* an O vacancy with 2 Al in place of 2 Hf beside it near the interface of monoclinic HfO2(001) on amorphous SiO2, 0.2 Å into the monoclinic HfO2 from interface 1: hybrid DFT (HSE06) (remark: one site in one model; shallow levels aren't counted; a nearby site is lower; a lower state of another sort isn't counted; includes a wider rearrangement of the stack; its depth differs with its charge) stable charge q for EF at the VBM of monoclinic HfO2 2 e, lowest-formation-energy charge state for EF at the conduction band edge of m-HfO2 -2 e